Calculated properties

compound  symmetry  system  functional  remark  top optical phonon [cm-1]
VRh$_3$Ga$_2$  P4/mmm  -  GGA-PBEsol  without LO-TO splitting  296
ZrNbMoP$_3$  R3  on the lattice of TaNbMoP3  PET-MAD-S 1.6 (machine-learned potential)  without LO-TO splitting  409